Calculated properties

| Compound | Symmetry | Case | Method | Remark | Result |
|---|---|---|---|---|---|
| tetragonal TiAlN2 | I4_1/amd | Ru_Ti center, alloy with ordered site occupancies | PBEsol on r2SCAN geometries | not checked against measurements | dissolution energy of Ru with elemental bulk Ru and Ti as reference states 4.18 eV |
| gaseous Ru(CO)(CNMe) | - | name: carbonyl(methyl isocyanide)ruthenium | CCSD(T)//ωB97X-D3(BJ) | not checked against measurements; a ground state's spin is unsure | ionization energy without geometry relaxation 6.85 eV; adiabatic ionisation potential (AIP) 6.57 eV; vertical EA 0.58 eV; adiabatic electron affinity (EA_a) 1.04 eV |